Computed values

ordered GaSb₀.₁₂₅P₀.₈₇₅ [F-43m, no. 216] by HSE => calculated band-gap energy 1.6 eV
TiAlH₆ [R-3, no. 148], lattice fixed to that of CrAlH₆ by BEEF-vdW => average DOS within approximately ±0.2 eV of the Fermi level 0.509 states/eV per atom, spin polarization near the Fermi level 100 %, largest single-site spin moment (m_max) 0.845 μB